{"formula": "TlMgO6Cl", "sg": "P312", "xc": "GGA-PBEsol", "bulk modulus B0 [GPa]": 115}
{"formula": "PdCo2Pt", "sg": "P4mm", "xc": "PET-OMat-S (machine-learned potential)", "bulk modulus B0 [GPa]": 189}
{"formula": "NiAgCu3", "sg": "Imm2", "xc": "GGA-PBEsol", "bulk modulus B0 [GPa]": 163}
{"formula": "AuSrSi2P3", "sg": "P21/m", "xc": "SevenNet-0 (machine-learned potential)", "bulk modulus B0 [GPa]": 36}
{"formula": "Pd6Cu2AgZn3", "sg": "P-1", "xc": "GGA-PBEsol", "bulk modulus B0 [GPa]": 167}
{"formula": "Pd2InCa", "sg": "P4/mmm", "xc": "r²SCAN", "bulk modulus B0 [GPa]": 93}
{"formula": "AlGaSe3", "sg": "R3c", "xc": "GGA-PBEsol", "bulk modulus B0 [GPa]": 78}
{"formula": "AlMg3B8", "sg": "P6/mmm", "xc": "r²SCAN", "bulk modulus B0 [GPa]": 166}
{"formula": "Cd3Ir2", "sg": "P-3m1", "xc": "BEEF-vdW", "bulk modulus B0 [GPa]": 103}
{"formula": "ZrKRbF6", "sg": "P312", "xc": "PET-MAD-S 1.6 (machine-learned potential)", "bulk modulus B0 [GPa]": 18}
{"formula": "Hg3CdSeTe3", "sg": "R3m", "xc": "GGA-PBEsol", "bulk modulus B0 [GPa]": 43}
{"formula": "AlAuTa", "sg": "P-62m", "xc": "GGA-PBEsol", "bulk modulus B0 [GPa]": 180}
{"formula": "Ag3Cu2", "sg": "Immm", "xc": "GGA-PBEsol", "bulk modulus B0 [GPa]": 133}
{"formula": "Ge4Sn", "sg": "R3m", "xc": "MACE-MPA-0 (machine-learned potential)", "bulk modulus B0 [GPa]": 63}
{"formula": "Ga2Al2InCuO8", "sg": "Imm2", "xc": "MACE-MPA-0 (machine-learned potential)", "bulk modulus B0 [GPa]": 162}
{"formula": "HfY2N3", "sg": "P-3m1", "xc": "PET-OMat-S (machine-learned potential)", "bulk modulus B0 [GPa]": 186}
{"formula": "Ga2PdCuSr", "sg": "I-4m2", "xc": "GGA-PBEsol", "bulk modulus B0 [GPa]": 73}
{"formula": "GeS2O8", "sg": "C2/m", "xc": "rVV10", "bulk modulus B0 [GPa]": 24}
{"formula": "AlMg2Zn3Y3La3", "sg": "Imm2", "xc": "MACE-MPA-0 (machine-learned potential)", "bulk modulus B0 [GPa]": 46}
{"formula": "AlGa4InAs6", "sg": "P3m1", "xc": "GGA-PBEsol", "bulk modulus B0 [GPa]": 67}
{"formula": "AlZr3CN", "sg": "P-3m1", "xc": "GGA-PBEsol", "bulk modulus B0 [GPa]": 161}
{"formula": "HfNbMo2", "sg": "P4/mmm", "xc": "PET-OMAD-S (machine-learned potential)", "bulk modulus B0 [GPa]": 165}
{"formula": "GaCdIr2", "sg": "P4/mmm", "xc": "MACE-MPA-0 (machine-learned potential)", "remark": "doubtful: it relaxed to a cell whose proportions differ from the given one's by over 8%", "bulk modulus B0 [GPa]": 167}
{"formula": "Ni2FeGe", "sg": "Fm-3m", "xc": "HSE", "bulk modulus B0 [GPa]": 185}
{"formula": "Ru2TiY", "sg": "P4/mmm", "xc": "PET-OMat-S (machine-learned potential)", "bulk modulus B0 [GPa]": 145}
{"formula": "Hg4MgSe5", "sg": "I-4m2", "xc": "PET-MAD-S 1.6 (machine-learned potential)", "bulk modulus B0 [GPa]": 46}
{"formula": "Pb2RbCsBr6", "sg": "Pmn21", "xc": "MACE-MPA-0 (machine-learned potential)", "bulk modulus B0 [GPa]": 12}
{"formula": "V2CuSi", "sg": "P4/mmm", "xc": "GGA-PBEsol", "bulk modulus B0 [GPa]": 200}
{"formula": "SnCaSc2O6", "sg": "R3", "xc": "MACE-MPA-0 (machine-learned potential)", "bulk modulus B0 [GPa]": 145}
{"formula": "Mg4NbBiN6", "sg": "Cm", "xc": "PET-OMat-S+D3(BJ) (machine-learned potential)", "bulk modulus B0 [GPa]": 115}
{"formula": "AsSeBr", "sg": "R3m", "xc": "rev-vdW-DF2", "bulk modulus B0 [GPa]": 28}
{"formula": "SnSi7", "sg": "Cmm2", "xc": "GGA-PBEsol", "bulk modulus B0 [GPa]": 77}